## CuAl2PN4 (112) (I-4, #82)
r²SCAN results
remark: may be polar
surface energy per unit area: 2.55 J/m2

## Li3Ti3Mo4Si4N16 (P3m1, #156)
r²SCAN results
magnetic moment: 0.00 Bohr magnetons per atom

## FeGa2 (P4/mmm, #123)
r²SCAN results
crystal density: 6.94 g/cm3
energy above the convex hull of competing phases: -28 meV per atom
cohesion energy: 3.58 eV/atom
DOS(EF): 0.12 per eV per atom

## Os2GeSi2 (111) (Pbcn, #60)
r²SCAN results
remark: perhaps lowered by a distortion
surface energy per unit area: 2.13 J/m2

## Lu16O23 (P1), (-131) surface
r²SCAN results
remark: may be polar
surface energy per unit area: 1.14 J/m2

## Sr3SbBr3 (Pm-3m)
r²SCAN results
elastic shear modulus: 18 GPa
Young's modulus E: 45 GPa

## HfSnSeS2 (Pnma, #62)
r2SCAN+rVV10 results
crystal density: 5.96 g/cm3
energy above the convex hull of competing phases: 20 meV per atom
cohesion energy: 5.05 eV/atom

## Ta3GaGe5 (C2, #5)
r²SCAN results
cell volume per atom: 16.0 Å³/atom

## Ag8Al6RhHfF32 (P-1, #2)
r²SCAN results
elastic shear modulus: 23 GPa
Young's modulus E: 59 GPa

## KLa2AsSe2 (P-3m1), (01-11) surface
r2SCAN+rVV10 results
surface energy per unit area: 0.71 J/m2

## Ba2Bi2O5 (Pbam, #55)
HSEsol results
cell volume per atom: 17.5 Å³/atom

## Mg15Ti16RuO48 (R3, #146), start: HSE06
G0W0 from HSE06 with spin-orbit coupling results
computed band-gap energy: 3.13 eV

## Cs2AgBiSe3 (P213, #198)
r2SCAN+rVV10 results
formation enthalpy: -0.82 eV/atom

## Ce4FeCo3Si4 (P-42m, #111)
r²SCAN results
cell volume per atom: 18.6 Å³/atom

## cerium brannerite (CeTi2O6)
r2SCAN+U results
incompressibility: 156 GPa

## MgZn2O3 (Cmc21), (010) surface
r²SCAN results
remark: on (010), next to Mg and O
dissociation barrier of adsorbed H2 (r2SCAN): 0.20 eV
H2 dissociation TS energy (r2SCAN): -0.02 eV
DFT-r2SCAN energy of side-by-side H2 dissociation products: -0.17 eV

## KBaNiUO6 (P4/nmm, #129)
r2SCAN+U results
formation enthalpy: -2.54 eV/atom

## Cs2Ba2SrO4 (C2/m, #12)
r2SCAN+rVV10 results
cell volume per atom: 24.7 Å³/atom

## CsBiO3 (P63/mmc)
r2SCAN+rVV10 results
crystal density: 6.13 g/cm3
energy above the convex hull of competing phases: 118 meV per atom
cohesion energy: 3.53 eV/atom

## Mg2ZrO4 (C2/m, #12)
r²SCAN results
formation enthalpy: -3.23 eV/atom

## NiRuP2 (Pmn21)
r²SCAN results
magnetic moment: 0.00 Bohr magnetons per atom

## K4IrGaSn9 (I4mm, #107)
r2SCAN+rVV10 results
cell volume per atom: 35.4 Å³/atom

## SnS2 (P-3, #147)
r2SCAN+rVV10 results
formation enthalpy: -0.51 eV/atom
experiment: SnS2 (berndtite, P-3m1): formation enthalpy = -153.6 kJ/mol (298 K)

## ScB2C2 (Pbam, #55)
r²SCAN results
incompressibility: 199 GPa

## HfGe2Si (I-42d, #122)
HSE06 results
cell volume per atom: 18.2 Å³/atom

## HgUO4 (R-3m)
r²SCAN results
magnetic moment: 0.00 Bohr magnetons per atom

## Ni2PtGa3 (110) (P212121, #19), no spin
r²SCAN results
surface energy per unit area: 1.53 J/m2

## Rb2BaAu4 (R-3m)
r²SCAN results
elastic shear modulus: 4 GPa
Young's modulus E: 11 GPa

## FeNi2 (P-3m1, #164)
r²SCAN results
formation enthalpy: -0.02 eV/atom

## TaNi12In2Te2 (I4mm, #107)
r²SCAN results
magnetic moment: 0.00 Bohr magnetons per atom

## raspite-type PbWO4
r²SCAN results
elastic shear modulus: 29 GPa
Young's modulus E: 75 GPa

## YFe2Si2 (I4/mmm)
r²SCAN results
max. atomic moment: 2.60 Bohr magnetons
magnetisation μ0M: 0.75 T
Fermi-level spin polarization magnitude: 14 %
energy change from FM to the most stable non-FM ordering: 37 meV per magnetic atom